DFT results

r2SCAN meta-GGA run on Nb1 O3 Ra1 (Pm-3m, cubic) finished: magnetic moment = 0.00 μB per atom
r2SCAN meta-GGA run on Ti2NbSb (Ama2) finished: highest magnetic moment on any atom = 0.70 Bohr magnetons, magnetization = 0.27 T, absolute spin polarisation at the Fermi level = 19 %, energy of the lowest non-ferromagnetic order relative to the ferromagnetic state = 10 meV per magnetic atom
HISS run on KICl4 (potassium tetrachloroiodate) (I4/mcm, tetragonal) finished: theoretical electronic band gap at the HISS level = 3.95 eV, theoretical difference between the lowest direct and fundamental band gaps (E_dir − Eg) in HISS = 0.00 eV
r²SCAN+rVV10, for the best-conducting or the mean polarisation run on Ac1 Li1 Sb2 Se1 (Cm, monoclinic), wavelength: 1064, thickness: 10 (remark: above a zero of ε1 at 2.98 eV that is too damped to count) finished: lowest plasmon energy (best-conducting or mean polarization) = 12.66 eV
r2SCAN meta-GGA run on Ni1 P2 Ta1 (Pnma, orthorhombic) finished: spin polarization of the current (negative for minority spin) = 0.0 %, minimum plasma frequency over all directions = 2.89 eV, largest principal value of the plasma frequency tensor = 3.13 eV, resistivity–MFP product = 19.8 10⁻¹⁶ Ω m², best-axis resistivity scaling figure of merit ρ0 × λ = 17.6 10⁻¹⁶ Ω m², ρλ figure of merit along the least favorable axis = 21.2 10⁻¹⁶ Ω m²
DFT (PBE) run on Cd1 In2 Y1 (P4/mmm, tetragonal) finished: volume = 24.5 Å3/atom
r2SCAN meta-GGA run on Li1 P1 Sn1 (P4/nmm, tetragonal) finished: formation energy = -0.28 eV per atom
HSE06 hybrid DFT run on As1 Ge1 K1 (P63mc, hexagonal) finished: theoretical minimum vertical gap between the valence and conduction bands = 0.86 eV
r²SCAN+rVV10 run on Ge4HBr3·2H2O (P1, triclinic) finished: formation energy = -0.59 eV per atom
r2SCAN meta-GGA run on Ac2 Ba1 Cd1 O5 (I4/mcm, tetragonal) finished: volume = 17.6 Å3/atom
HSE06+D3 run on Cl6 In1 K1 Mg2 (P21/m, monoclinic) finished: volume = 23.2 Å3/atom
DFT (PBE) run on Pt1 S4 Ti1 Tl2 (I4/mcm, tetragonal) finished: theoretical E_gap = 0.55 eV